Computed values

## monoclinic HfO2 [P21/c], Tc on Hf's site, charge 0, spin 3/2, about C1 symmetry, nucleus: Hf with 7 O at 2.04 to 2.22 Å, 3.17 Å from the atom with the most spin
DD-PBE0 on HSE06 geometries results
remark: hardly checked against measurements for such a metal; the isotropic part lacks core polarization
isotropic hyperfine coupling constant of ¹⁷⁷Hf: 10.2 MHz
axial part (A∥ − A_iso)/2 of the ¹⁷⁷Hf hyperfine tensor: 0.48 MHz